Calculated properties

When monoclinic TiNbNi2Si4 (P2/m) is calculated with PBE, the ⟨d_NN⟩ (Nb site, 10-fold coordination) is 2.696 Å.

We ran r2SCAN on monoclinic NbTiMo2Si8 (Pm) and found that its ⟨d_NN⟩ (Nb site, 10-fold coordination) is 2.687 Å.